Computed values

HSE (25% exact exchange in Si, 33% in Ge) defect energies with mass action gives germanium containing 10^20.2 gallium atoms per cm³ and grown at 650 °C a log10 hole carrier concentration (cm-3) of 20.20 and a solute supersaturation Δμ of -0.198 eV.
hybrid DFT (HSE06) predicts that MgGeS3 (Cc, monoclinic) has a calculated smallest direct gap of 3.37 eV.